Computed values

According to PBE, K2ReF4Cl2 (P4/mmm) (remark: doubtful) has a density of states within about 0.2 eV of the Fermi level of 0.367 states/eV per atom.